Simulation summary

- SiH3N(CH3)2 adsorbed on Si-terminated TaSi2(10-12) precovered with 7.9 CH3 per nm², 1.53 nm² cell: RPBE//rev-vdW-DF2 (remark: the same calculation in rev-vdW-DF2 missed its lab check on clean surfaces; the surface itself rearranges; an adsorbed state may be short-lived; it may split as it lands; the layer has a lower arrangement that the search missed) adsorption energy (negative if bound) 0.18 eV
- SiMe3Cl adsorbed on GaN(0001), with three F for every four top Ga atoms, molecular adsorbate, areal density 0.95 nm⁻²: rev-vdW-DF2//r²SCAN+rVV10 (remark: not checked against measurements; the slab has an unscreened polarization field; at best metastable, as a reacted form is lower in r2SCAN+rVV10; a bond of the surface opens) adsorption energy (negative if bound) -1.06 eV
- (CH3)2NNH2 adsorbed on Mo(110) with a precoverage of 2.9 (CH3)3CN nm⁻², lateral cell area: 1.75 nm²: optB88-vdW//rev-vdW-DF2 (remark: the same calculation in rev-vdW-DF2 missed its lab check on clean surfaces) adsorption energy (negative if bound) -0.62 eV
- atomic N adsorbed on hydroxylated monoclinic ZrO2(-111), with 2.3 terminal OH, 2.3 bridging OH and 2.3 H2O per nm², 0.75/nm² coverage: rev-vdW-DF2//r²SCAN+rVV10 (remark: not checked against measurements; at best metastable, as a reacted form is lower in r2SCAN+rVV10; a bond of the surface opens) adsorption energy (negative if bound) -1.90 eV, adsorption energy (against half a free N2 molecule) 3.25 eV
- HCl on O/Ru(0001) at an O precoverage of 9.8 atoms/nm², lateral cell area: 1.02 nm²: r²SCAN+rVV10//rev-vdW-DF2 (remark: the same calculation in rev-vdW-DF2 missed its lab check on clean surfaces) adsorption energy (negative if bound) -0.82 eV
- atomic N adsorbed on fluorinated wurtzite ZnO(0001), with 5.6 bridging F per nm², 0.92/nm² coverage: ωB97M-V//r²SCAN+rVV10 (remark: not checked against measurements; the slab has an unscreened polarization field; a bond of the surface opens) adsorption energy (negative if bound) -1.57 eV, adsorption energy (against half a free N2 molecule) 3.44 eV
- GaMe3 adsorbed on GaAs(100)-(2×2), ending in As-S pairs, molecular adsorbate, areal density 0.78 nm⁻²: r²SCAN+rVV10 (remark: not checked against measurements; at best metastable, as a reacted form is lower in r2SCAN+rVV10) adsorption energy (negative if bound) -0.82 eV
- CH3 adsorbed on Si-terminated C54-TiSi2(111) precovered with 3.9 (Cp) per nm², lateral cell area: 1.82 nm²: rev-vdW-DF2 (remark: this method missed its lab check on clean surfaces; the layer has a lower arrangement that the search missed) adsorption energy (negative if bound) -1.98 eV
- Sn(NMe2)4 adsorbed on a free monolayer of WSe2, molecular adsorbate, areal density 0.66 nm⁻²: ωB97M-V//r²SCAN+rVV10 (remark: not checked against measurements) adsorption energy (negative if bound) -0.91 eV
- CH3C(CH2)CH3 adsorbed on Si-terminated tetragonal WSi2(112) precovered with 7.2 N per nm², 1.24 nm² cell: rev-vdW-DF2 (remark: this method missed its lab check on clean surfaces; the surface itself rearranges) adsorption energy (negative if bound) -1.20 eV, change in adsorption energy from the clean surface (positive if weaker) 0.06 eV
- SiH4 adsorbed on a MnP-type RhSi(011) slab (axes b < a < c), Si-terminated and precovered with 8.8 Cl per nm², lateral cell area: 1.58 nm²: r²SCAN+rVV10//rev-vdW-DF2 (remark: the same calculation in rev-vdW-DF2 missed its lab check on clean surfaces) adsorption energy (negative if bound) -0.21 eV
- CH3CH2OH on Ir(111) + 2.5 Me-amd/nm² precoverage, 1.61 nm² cell, Me-amd: N,N'-dimethylacetamidinate: optB88-vdW//rev-vdW-DF2 (remark: the same calculation in rev-vdW-DF2 missed its lab check on clean surfaces) adsorption energy (negative if bound) -0.95 eV